First-principles data

With PBEsol with the coupling to phonons, we obtain for RuTcZrSc (space group F-43m) an electronic heat capacity coefficient γ$_{el}$ of 20.76 mJ/(mol K²).
Calculations on MAX-phase GaTi$_{2}$N with PBEsol with the coupling to phonons yield an electronic heat capacity coefficient γ$_{el}$ of 4.90 mJ/(mol K²).
Calculations on PdCaSi (space group P2$_{1}$/c) with PBEsol with the coupling to phonons yield an electronic heat capacity coefficient γ$_{el}$ of 4.23 mJ/(mol K²).
Calculations on Hf$_{2}$ScN$_{3}$ (space group P-3m1) with PBEsol with the coupling to phonons yield an electronic heat capacity coefficient γ$_{el}$ of 5.32 mJ/(mol K²).